Computed values

Task: estimate the r2SCAN result for CaPd6Sb (P4/mmm, No. 123).
Answer: nearest neighbours (Pd–Pd) 2.79 Å, nearest neighbours (Pd–Sb) 2.79 Å and nearest neighbours (Ca–Pd) 2.89 Å

Q: What does r2SCAN give for Er2HfS5 (Pnma)?
A: The nearest neighbours (Hf–S) is 2.50 Å and the nearest neighbours (Er–S) is 2.77 Å.

Q: What does r2SCAN+rVV10 give for C28H22Ag2Cl2O8 (P-1, No. 2)?
A: The nearest neighbours (H–C) is 1.08 Å, the nearest neighbours (C–C) is 1.36 Å, the nearest neighbours (O–Cl) is 1.44 Å and the nearest neighbours (Ag–O) is 2.36 Å.

Task: estimate the r2SCAN result for La2NiRu2 (Immm, No. 71).
Answer: nearest neighbours (Ru–Ru) 2.43 Å, nearest neighbours (Ni–Ru) 2.62 Å and nearest neighbours (La–Ni) 3.02 Å

Task: estimate the r2SCAN+rVV10 result for Cs2CaMgP2 (P-4m2, No. 115).
Answer: nearest neighbours (Ca–P) 2.78 Å, nearest neighbours (Mg–P) 2.78 Å and nearest neighbours (Cs–P) 3.73 Å

Q: What does r2SCAN give for YAu2Ga2 (P4/nmm)?
A: The nearest neighbours (Au–Ga) is 2.46 Å and the nearest neighbours (Y–Ga) is 3.26 Å.

Task: estimate the r2SCAN+U result for cupric molybdate (P2/c, No. 13).
Answer: nearest neighbours (Mo–O) 1.79 Å and nearest neighbours (Cu–O) 1.92 Å

Q: What does r2SCAN give for KTl2SbF6 (P21/c, No. 14)?
A: The nearest neighbours (Sb–F) is 2.20 Å, the nearest neighbours (K–F) is 2.61 Å and the nearest neighbours (Tl–F) is 2.74 Å.

Q: What does r2SCAN+rVV10 give for GeAsTe3 (P-31m, No. 162)?
A: The nearest neighbours (Ge–Ge) is 2.37 Å, the nearest neighbours (Ge–Te) is 2.59 Å and the nearest neighbours (As–Te) is 2.94 Å.

Task: estimate the r2SCAN+rVV10 result for Cs2LaPuSe4 (P2/m, No. 10).
Answer: nearest neighbours (Pu–Se) 2.96 Å, nearest neighbours (La–Se) 3.02 Å and nearest neighbours (Cs–Se) 3.58 Å

Task: estimate the r2SCAN result for SrRh2InGe (P4/nmm, No. 129).
Answer: nearest neighbours (Rh–Ge) 2.47 Å, nearest neighbours (Rh–In) 2.74 Å and nearest neighbours (Sr–Rh) 3.26 Å

Q: What does r2SCAN give for K2Tl2IrO6 (C2/m, No. 12)?
A: The nearest neighbours (Ir–O) is 1.98 Å, the nearest neighbours (Tl–O) is 2.34 Å and the nearest neighbours (K–O) is 2.68 Å.